reaction AsH(OH)(g) → As(OH)(g) + H(g)
functional: r2SCAN-D4//ωB97X-D3(BJ)
remark: not checked against measurements
dissociation energy at 0 K: 2.81 eV